Computed values

NbTaAl$_{2}$Te$_{8}$, 2D form; DFT-PBE (remark: doubtful: it includes the strain energy of another functional's geometry); energy of mixing from AlNbTe4 and AlTaTe4 as such sheets -0.533 meV/atom